## monoclinic zirconia, Ru-on-Zr substitution (RuZr), charge +1, spin 3/2, about C1 symmetry, nucleus: O with 1 Ru at 2.04 Å and 3 Zr at 2.19 to 2.34 Å, 2.04 Å from the atom with the most spin
r²SCAN on HSE06 geometries results
nuclear quadrupole coupling constant of ¹⁷O: -3.31 MHz
integrated spin magnetization in the atom's Voronoi volume: 0.089 electrons